{"compound": "CsNaF3", "space_group": "C2/m", "method": "r²SCAN shifted to the HSE06 gap", "calculated offset of the absorption onset above the band gap [eV]": 0.05, "direct absorption onset at α = 10 μm⁻¹ [eV]": 2.66, "direct optical absorption coefficient α at λ = 589 nm [per μm]": 0.00, "ideal PCE at 0.5 μm absorber thickness (direct transitions only) [%]": 9.3}
{"compound": "ordered Sr0.75Ca0.25", "space_group": "P4/mmm", "method": "r2SCAN", "modulus of rigidity [GPa]": 5.7, "elastic modulus [GPa]": 15.0, "transverse contraction ratio": 0.30, "calculated density [g/cc]": 2.36, "bulk modulus under hydrostatic loading [GPa]": 12.7, "universal anisotropy factor AU": 2.3}
{"compound": "K2UAs2O9", "space_group": "Pmmn", "method": "r2SCAN", "average partial charge on potassium by Bader partitioning [e]": 0.90, "average partial charge on uranium by Bader partitioning [e]": 3.08, "average partial charge on arsenic by Bader partitioning [e]": 2.78, "average partial charge on oxygen by Bader partitioning [e]": -1.16}
{"compound": "LiPaGeS4", "space_group": "Imma", "method": "r2SCAN", "mean Li Bader volume [Å3]": 4.3, "mean Pa Bader volume [Å3]": 18.9, "mean Ge Bader volume [Å3]": 16.5, "mean S Bader volume [Å3]": 32.3}
{"compound": "K2CoF6", "space_group": "Fm-3m", "method": "r²SCAN+U", "distance between the nearest cobalt and fluorine atoms [Å]": 1.79, "distance between the nearest potassium and fluorine atoms [Å]": 2.86}
{"compound": "Ba3CuSb2O9", "space_group": "C2/m", "method": "r2SCAN", "electron effective mass [m₀]": 0.36}
{"compound": "GaSi2Te6", "space_group": "C2/c", "method": "r²SCAN+rVV10", "n(Ga 4s) per atom summed over filled states": 1.2, "occupied Ga 4s band centre relative to EF [eV]": -7.00, "n(Ga 4p) per atom summed over filled states": 1.9, "n(Si 3p) per atom summed over filled states": 2.5, "n(Te 5s) per atom summed over filled states": 1.8, "occupied Te 5s band centre relative to EF [eV]": -10.83}
{"compound": "CuTiO3", "space_group": "P-1", "method": "r2SCAN", "∂Eg/∂p [meV/GPa]": 5.4, "calculated dE_g/d ln V [eV]": -0.51, "d ln μ/d ln V of the magnetic moment μ": 0.20, "bulk modulus under hydrostatic loading [GPa]": 93.7}